Calculated properties

| formula | space group | system | theory | result |
|---|---|---|---|---|
| Ga₁₅NiSi₁₆O₄₈ (0001) surface | P31m, No. 157 | - | DFT-r2SCAN | surface energy σ 1.0 J m-2 |
| ZrOTe | P4/nmm | - | G0W0@r2SCAN | quasi-particle gap from single-shot GW 1.51 eV |
| Pd5HgSb | P4/mmm | (111) surface | DFT-r2SCAN | surface energy σ 1.3 J m-2 |
| Ti₂K₂O₅ | C2/m, No. 12 | - | DFT-HSE06 | total magnetic moment per atom 0.0 Bohr magnetons per atom |
| MoCoSeO₆ | P2₁2₁2, No. 18 | - | r2SCAN+U+rVV10 | total magnetic moment per atom 0.0 Bohr magnetons per atom |
| ZrLa₂N | Immm, No. 71 | - | r2SCAN+rVV10 | calculated E_gap 0.0 eV |
| ZnPtCa | Cmcm, No. 63 | - | DFT-r2SCAN | ρ 8.41 g/cm^3; energy relative to the most stable decomposition products 52 meV atom⁻¹; cohesion energy 3.89 eV per atom; D(E_F) 0.37 per eV per atom |
| Nd3ZnN | Pnma | - | RPBE | H adsorption energy (RPBE) -0.78 eV |
| Zn₁₆PdTh₂ | R3m, No. 160 | - | DFT-r2SCAN | ρ 8.86 g/cm^3; energy relative to the most stable decomposition products -7 meV atom⁻¹; cohesion energy 2.40 eV per atom; D(E_F) 0.27 per eV per atom |
| Ag₅Ba₆ | Immm, No. 71 | - | revTPSS | enthalpy of formation -0.1 eV per atom |
| TbNi2Al | P63/mmc | (10-13) surface, no spin | DFT-r2SCAN | surface energy σ 1.5 J m-2 |
| W₈Cu₃Bi₄RbO₃₂ | P1̄, No. 2 | - | DFT-r2SCAN | G 40 GPa; E 102 GPa |
| Cu3Ag | P4/nmm | - | DFT-r2SCAN | ρ 9.59 g/cm^3; energy relative to the most stable decomposition products 57 meV atom⁻¹; cohesion energy 3.58 eV per atom; D(E_F) 0.29 per eV per atom |
| Ba3Mn2O8 | R-3m | - | r2SCAN+U | site magnetic moment (max.) 1.53 μB; saturation magnetization 0.00 T; energy advantage of parallel spin alignment over the best alternative arrangement -2 meV per magnetic atom |
| TaBa₃As₃O | Pnma, No. 62 | Hf_{Ta} | the study of a defect (r2SCAN+rVV10, against HSE06's band edges) | formation energy of the defect with the Fermi level at mid-gap, under growth conditions that favour it 0.18 eV; E_form (lowest-energy defect site, midgap E_F, growth conditions favouring the defect) 0.18 eV |
| WV₇Cu₁₆Cs₈Se₃₂ (001) surface | P1, No. 1 | - | r2SCAN+rVV10 | surface energy σ 0.6 J m-2 |